Calculated properties

According to LDA, a sheet of 1T-TiTe2 (space group P-3m1) (3 layers) has a density of states within about 0.2 eV of the Fermi level of 0.506 states/eV per atom.
According to GGA-PBEsol, a Mn2Rh3Ge(11-20) slab (space group No. 164) (d_slab = 6.4 Å) has a surface energy of 2.01 J/m2.
At the N12 level, a Cu2CdIn2Se5(010) slab (space group No. 8) (d_slab = 8.3 Å) (remark: doubtful: it includes the strain energy of another functional's geometry) shows a surface energy of 0.29 J/m2.
At the HSE06 level, Pb substituting for Ti (6-fold site) in Ti4AlN3 (space group P63/mmc) (4.17% Pb) shows a computed gap between filled and empty levels of 0.000 eV.
At the r²SCAN level, a (11-20) film of MgZnIn (thickness of about 9 Å, with substitution of the outermost In by Tl) shows a density of states within about 0.2 eV of the Fermi level of 0.351 states/eV per atom.
At the GGA-PBEsol level, Ba2PtPd (space group No. 11) shows a volume of 28.9 Å³/atom.
At the r²SCAN level, a scandium-on-indium substitution (ScIn) in AgInSe2 (space group No. 166) (site fraction 1/7) shows a density of states within about 0.4 eV of the Fermi level of 0.209 states/eV per atom.
According to PET-OMat-S (machine-learned potential), Y2Co2Ga (space group P4/mbm) has a volume of 18.5 Å³/atom.
According to HSE06, a tin-on-lead substitution (SnPb) (site 2 of 7) in Pb7S3Se3Te (space group No. 8) (site fraction 1/21) (remark: doubtful: it includes the strain energy of another functional's geometry) has a substitution energy of 0.47 eV.
According to r²SCAN, a LaIr2GeP(100) slab (space group No. 129) (d_slab = 8.3 Å) has a mean distance to the nearest neighbour of 2.540 Å, a distance between the film's outermost nuclei of 6.695 Å and a shortest distance between two atoms of 2.318 Å.
According to LDA, neutral antisite phosphorus on the sulfur sublattice (PS) in La3P2S (space group No. 164) (54-atom supercell) has a density of states within about 0.4 eV of the Fermi level of 0.262 states/eV per atom.
According to HSE12s, MoIrSi (space group No. 62) has a density of states within about 0.4 eV of the Fermi level of 0.551 states/eV per atom.
In experiments on BeS (F-43m), the band gap is 5.5 eV. At the SG4 level, zinc-blende BeS shows a computed widest gap near the Fermi level of 2.841 eV and a computed gap between filled and empty levels of 2.841 eV.
According to OFR2, a GaTaO4(110) slab (space group No. 30) (d_slab = 8.5 Å) has an ionization energy of 8.14 eV.
Measurements on HfS3 (P21/m) find an optical gap of 1.95 eV (ZrSe3 type, diffuse reflectance spectroscopy). According to HSE06+D3(BJ), HfS3 (space group No. 11) has a computed widest gap near the Fermi level of 1.974 eV and a computed gap between filled and empty levels of 1.974 eV.
At the HSE06 level, BaAu3Tl3 (space group No. 59) shows a computed band gap of 0.00 eV.